Formula; Symmetry; System; Functional; Calculated widest gap near the Fermi level [eV]; Calculated gap between filled and empty levels [eV]
triclinic Y3TaO7; P-1; sulfur dopant on an oxygen site (site 4 of 7), 1 in 28; AK13; 3.695; 3.695